Formula & Space group & Case & Functional & Polarization-dependent reflectance difference (1064 nm) [points] & ⟨σ_abs⟩/V over the 400–700 nm band for a small sphere in H₂O [μm² per μm³] & ⟨σ_abs⟩/V over the 700–1350 nm band for a small sphere in H₂O [μm² per μm³] & Average interband ε2 from 800 to 2500 nm \\
\hline
Na8Ga26N25 & P3m1, trigonal & wavelength: 1064, thickness: 10 & r2SCAN & 39 & 9.7 & 33.1 & 10.6 \\